Compound	Space group	Method	Remark	Result
V3FeO8	P-1, No. 2	r²SCAN+U	-	m*_h (3° off [01−1]) 2.0 m_0; m*_h (3° off [011]) 7.8 m_0
Al3ZnSc3	Imm2, No. 44	r²SCAN	metallic, and in good metals electrons carry most of the heat	Pugh's ductility index (B/G) 1.35; longitudinal sound velocity 6.86 km/s; v_t 4.19 km/s; Debye velocity 4.63 km/s; Debye temperature T_D 516 K; minimal lattice thermal conductivity (k_min) 1.2 W/(m·K)
HfTi2V	P4/mmm	r²SCAN	-	Ti quadrupolar coupling magnitude 5.97 MHz; highest ν_NQR(Ti) 1.28 MHz; V_zz(V) 1.57 ×10²¹ V/m²; EFG asymmetry parameter η at the V site 0.00; V quadrupolar coupling magnitude 1.98 MHz; highest ν_NQR(V) 0.424 MHz
Eu2SeAt2	R-3m, No. 166	HSE06	-	computed bandgap energy 1.67 eV
ZnRhCaGe2	I-4m2, No. 119	r²SCAN	-	real part ε_1 of the complex permittivity for 633 nm light 2.4; optical dielectric constant (imaginary part, 633 nm) 8.3
GaSr2SiP	P21/m, No. 11	r²SCAN+rVV10	-	P 3p-band center vs. VBM (occupied states) -2.09 eV
Zn3TaZr4	P4/mmm, No. 123	r²SCAN	elastically unstable	ρ 8.09 g/cm3
Sn6Fe4Sc	I-42m, No. 121	r²SCAN	-	net magnetization 0.48 T; electron spin polarisation at ε_F 5 %
disodium zinc pyrophosphate	P42/mnm, No. 136	r²SCAN	-	energy above hull (E_hull) 9 meV atom⁻¹; cohesive energy per atom 4.86 eV per atom; ρ 3.11 g/cm3
MnTi2GeO6	R3	r²SCAN+U	-	mean Bader charge on manganese atoms 1.57 e; mean Bader charge on titanium atoms 2.34 e; mean Bader charge on germanium atoms 1.41 e; mean Bader charge on oxygen atoms -1.28 e
InZn5	P4/mmm, No. 123	r²SCAN	-	reflectance dip wavelength 600 nm; reflectivity at the dip 80 %
NiRh4Pt5	Pmmm	r²SCAN	-	average volume of nickel atoms by Bader partitioning 10.3 Å3; average volume of rhodium atoms by Bader partitioning 13.5 Å3; average volume of platinum atoms by Bader partitioning 15.8 Å3
RuY2O6	P21/c, No. 14	r²SCAN	-	V_zz(Y) -6.63 ×10²¹ V/m²; EFG asymmetry parameter η at the Y site 0.66; V_zz(Ru) -7.90 ×10²¹ V/m²; EFG asymmetry parameter η at the Ru site 0.67; Ru quadrupolar coupling magnitude 87.9 MHz; highest ν_NQR(Ru) 24.6 MHz
Cu3Au-type AuAg3	-	r²SCAN	-	spectral reflectance R(λ) at 450 nm 74 %; spectral reflectance R(λ) at 550 nm 88 %; spectral reflectance R(λ) at 633 nm 95 %; spectral reflectance R(λ) at 650 nm 95 %
RhTiSi	Pnma, No. 62	r²SCAN	-	mean Bader charge on titanium atoms 1.47 e; mean Bader charge on rhodium atoms -1.36 e; mean Bader charge on silicon atoms -0.11 e
TlNbP2O8	C2/m, No. 12	r²SCAN	-	r2SCAN gap without SOC 2.94 eV